Simulation summary

zincite (zinc oxide), biaxial ε_∥ = -2.4%, (0001) plane
functional: DFT (r2SCAN)
calculated energy band gap: 1.20 eV
lab value: unstrained ZnO (wurtzite, P63mc): band gap 3.4 eV (300 K)

CdMgSSe (P3m1), +0.75% biaxial strain in the (0001) plane
functional: revTPSS
strain energy E_s: 0.691 meV/atom
⟨σ_∥⟩ (tension positive): 0.607 GPa

trigonal Nb8Al2C3N3 (P-3m1)
functional: DFT-PBEsol
DOS near E_F (about ±0.4 eV): 0.400 states/eV per atom

rhombohedral Ga2AlN3 (R3)
functional: PBE+D3(BJ)
V/N: 11.3 Å³/atom